Computed values

formula  symmetry  functional  mean distance from the Zn site to its 7 nearest neighbours [Å]
ZnAu$_{2}$Sn  Pm  r2SCAN  2.844